We ran vdW-DF-cx on As substituting for Se in MgCd3Se4 (space group P-43m) (1 in 16) (remark: doubtful: it includes the strain energy of another functional's geometry) and found that its substitution energy is 2.3 eV.

When Hf substituting for Ti in ZrTi6Sb6 (space group P6/mmm) (1 in 12) is calculated with DFT (PBEsol), the substitution energy is 0.4 eV.

We ran r2SCAN+rVV10 on a Mn-on-Fe substitution (MnFe) in Fe1 Pt1 Sb2 Zr2 (space group #122) (1-in-4 replacement) (remark: doubtful) and found that its substitution energy is 0.5 eV.

We ran r2SCAN meta-GGA on an Y-on-Zr substitution (YZr) in In1 Sb2 Zr1 (space group #38) (1-in-6 replacement) and found that its substitution energy is -0.8 eV.

When a W-on-Mo substitution (WMo) (next to 1 Mo and 7 Ta) in Mo3 Ta4 (space group #160) (1-in-12 replacement) is calculated with HSE06 hybrid DFT (remark: doubtful: it includes the strain energy of another functional's geometry), the substitution energy is 0.2 eV.

We ran vdW-DF3-opt2 on a Pb-on-Mo substitution (PbMo) (site 2 of 3) in Mo5 Ti2 (space group #166) (1-in-20 replacement) (remark: doubtful: it includes the strain energy of another functional's geometry) and found that its substitution energy is 1.9 eV.

When a S-on-Se substitution (SSe) (site 1 of 2) in Sb1 Sc3 Se2 (space group #15) (1-in-12 replacement) is calculated with optB88-vdW (remark: doubtful: it includes the strain energy of another functional's geometry), the substitution energy is -0.8 eV.

We ran DFT (PBEsol) on a Ge-on-Al substitution (GeAl) (4-fold site) in Al2 Ca1 O6 Si1 (space group #9) (1-in-8 replacement) and found that its substitution energy is 5.2 eV.

When a vanadium-on-Zr substitution (site 1 of 2) in B2 Co3 Zr1 (space group #166) (1-in-6 replacement) is calculated with DFT (PBEsol), the substitution energy is 1.1 eV.

When a Sc-on-Nb substitution (ScNb) in C3 Hf2 Nb1 (space group #164) (1-in-4 replacement) is calculated with DFT-LDA (remark: doubtful: it includes the strain energy of another functional's geometry), the substitution energy is -0.3 eV.

We ran DFT (PBEsol) on a Pb-on-Tl substitution (PbTl) in Au2 Te4 Th1 Tl2 (space group #12) (1-in-8 replacement) and found that its substitution energy is 0.6 eV.

When a S-on-N substitution (SN) in In1 N2 Zr3 (space group #194) (1-in-12 replacement) is calculated with r2SCAN meta-GGA (remark: doubtful), the substitution energy is 1.4 eV.

When a Se-on-B substitution (SeB) in B1 In1 Ni1 Rh2 (space group #10) (1-in-6 replacement) is calculated with HSE06 hybrid DFT (remark: doubtful: it includes the strain energy of another functional's geometry), the substitution energy is 2.8 eV.

We ran r2SCAN+SOC on Hf substituting for Ba (14-fold site) in Ba5Ga5Sn (space group P-6m2) (1 in 15) (remark: doubtful: it includes the strain energy of another functional's geometry) and found that its substitution energy is 2.2 eV.

We ran GAM on a Mg-on-Ag substitution (Mg_Ag) in Ag3 S3 Se1 V1 (space group #160) (1-in-12 replacement) (remark: doubtful: it includes the strain energy of another functional's geometry) and found that its substitution energy is -1.5 eV.

When Nb substituting for Ti in TiSi3C4 (space group Amm2) (1 in 6) is calculated with r2SCAN+D3(BJ)-ATM, the substitution energy is 1.8 eV.

When a Si-on-P substitution (SiP) (8-fold site) in alpha-tungsten diphosphide (1-in-24 replacement) is calculated with SOGGA (remark: doubtful: it includes the strain energy of another functional's geometry), the substitution energy is 0.1 eV.

We ran r2SCAN+SOC on a Bi-on-Ge substitution (BiGe) in Ge2 Mg6 Sr1 (space group #123) (1-in-8 replacement) and found that its substitution energy is 0.2 eV.

When W substituting for Ti in Ti2FeCoSb2 (space group P-4m2) (1 in 8) is calculated with PET-OMat-S (machine-learned potential), the substitution energy is 1.1 eV.

We ran r2SCAN+rVV10 on a Ge-on-Bi substitution (GeBi) in Bi2 O4 Sr1 (space group #166) (1-in-8 replacement) and found that its substitution energy is -1.3 eV.

We ran MS0 on a Ge-on-Sn substitution (GeSn) (site 4 of 4) in Mg2 Sn4 Sr1 (space group #2) (1-in-16 replacement) (remark: doubtful: it includes the strain energy of another functional's geometry) and found that its substitution energy is 0.1 eV.

When a vanadium-on-Pb substitution (site 1 of 2) in Ir1 Na1 O6 Pb2 (space group #146) (1-in-6 replacement) is calculated with PET-MAD-S 1.6 (machine-learned potential), the substitution energy is -3.9 eV.

When Bi substituting for Ti in K2TiNbO6 (space group P4mm) (1 in 4) is calculated with vdW-DF-cx (remark: doubtful: it includes the strain energy of another functional's geometry), the substitution energy is 7.2 eV.

When a Zn-on-Ti substitution (ZnTi) in C15 TiCo₂ (space group #227) (1-in-8 replacement) is calculated with r2SCAN+rVV10, the substitution energy is 1.0 eV.

We ran optB86b-vdW on Au substituting for Zr (8-fold site) in Mn5Si3-type Zr5Si3 (space group P63/mcm) (1 in 20) (remark: doubtful: it includes the strain energy of another functional's geometry) and found that its substitution energy is 1.7 eV.

We ran HSE06 hybrid DFT on a Cu-on-Hg substitution (CuHg) (next to 3 S and 1 Te) in Cd2 Hg2 S3 Te1 (space group #6) (1-in-8 replacement) (remark: doubtful: it includes the strain energy of another functional's geometry) and found that its substitution energy is 0.6 eV.

When a Lu-on-Ba substitution (LuBa) in orthorhombic perovskite barium titanate (1-in-8 replacement) is calculated with DFT (PBEsol), the substitution energy is 0.3 eV.

When a Co-on-Pd substitution (CoPd) in In1 Pd1 Ti6 (space group #200) (1-in-4 replacement) is calculated with DFT (PBEsol), the substitution energy is 1.0 eV.

We ran DFT (PBEsol) on a W-on-Ti substitution (W_Ti) in Au1 Ti2 V1 (space group #131) (1-in-16 replacement) and found that its substitution energy is 0.8 eV.

When a Ga-on-Si substitution (GaSi) in reidite (zirconium silicate) (1-in-10 replacement) is calculated with MS0 (remark: doubtful: it includes the strain energy of another functional's geometry), the substitution energy is 4.8 eV.

We ran r2SCAN meta-GGA on an Ag-on-Ti substitution (AgTi) in anti-CdI2-type dititanium oxide (1-in-18 replacement) and found that its substitution energy is 2.7 eV.

When a Sn-on-In substitution (SnIn) in In3 La3 Pt2 Rh1 (space group #157) (1-in-9 replacement) is calculated with r2SCAN meta-GGA, the substitution energy is -0.3 eV.